Simulation summary

crystal, symmetry, system, functional, substitutional energy [eV]
TaAu5, Amm2, "Hf substituting for Ta, 1 in 6", r2SCAN, -1.41